Crystal & Space group & Method & Theoretical band gap [eV] & expt. \\
\hline
LiCuMnO₄ & Imma, No. 74 & HSE06 & 2.05 & - \\
hexagonal Mg₃BN₃ & - & GW (G0W0@r2SCAN) & 3.29 & - \\
Na₂U₃Se₈ & C2/m, No. 12 & r2SCAN+rVV10 & 0.07 & - \\
Co₅InSe₈ & C2/m, No. 12 & r2SCAN & 0.00 & - \\
Ti₃Au₄Sn₄ & I4̄2m, No. 121 & HSE06 & 0.60 & - \\
akdalaite (Al₅O₇(OH)) & - & HSE06 & 6.95 & - \\
RaUO3 & Imma & r2SCAN+U & 1.52 & - \\
TiSn3O8 & Immm & HSE06 & 3.76 & - \\
BaEuI₄ & C2/c, No. 15 & HSE06 & 3.69 & - \\
C₁₀H₁₃AgO₂S₂ & P1̄, No. 2 & HSE06 & 3.75 & - \\
Pt6AlGe & P4/mmm & r2SCAN & 0.00 & - \\
Rb₃Na₃CdBr₈ & R3̄m, No. 166 & HSE06 & 4.55 & - \\
Cs2RbNp3O12 & R-3m & r2SCAN & 1.20 & - \\
C₂H₇N₁₁ & P1̄, No. 2 & HSE06 & 4.74 & - \\
Ta₂Pt₃Se₈ & Pbam, No. 55 & HSE06 & 1.17 & - \\
TlCu₂TaS₄ & Ama2, No. 40 & HSE06 & 2.75 & - \\
Ti₂Pt₃Cu₄ & C2/m, No. 12 & r2SCAN & 0.00 & - \\
C₈H₉NS & P2₁/c, No. 14 & HSE06 & 4.07 & - \\
GeO₂ & R32, No. 155 & HSE06 & 5.39 & GeO2 (rutile, P42/mnm): band gap = 4.68 eV \\
Sr₂NiPdO₅ & Cmc2₁, No. 36 & HSE06 & 1.46 & - \\
Cs₂TlInBr₆ & P2₁/c, No. 14 & r2SCAN+rVV10 & 2.18 & - \\
cubic elpasolite Cs₂NaGdF₆ & - & HSE06 & 8.83 & - \\
Rb₃Ca₂USe₆ & C2/m, No. 12 & HSE06 & 2.41 & - \\
BaYb2Si3O10 & P21/m & HSE06 & 4.83 & - \\
CaZr₂Rh₃ & P4/mmm, No. 123 & r2SCAN & 0.00 & - \\
BaRh2Ge2 & I4/mmm & HSE06 & 0.00 & - \\
SrCaTi2O6 & Pmc21 & HSE06 & 3.88 & - \\
LaAg2SbSe4 & Imma & HSE06 & 0.63 & - \\
ZrPO4 & Cm & HSE06 & 4.74 & - \\
Zr₂Ni₂InBi & I4̄2d, No. 122 & HSE06 & 0.50 & - \\
C₁₆H₈F₄N₂ & C2/c, No. 15 & HSE06 & 4.13 & - \\
KCaMnBr₆ & P3̄1c, No. 163 & r2SCAN+U+rVV10 & 0.00 & - \\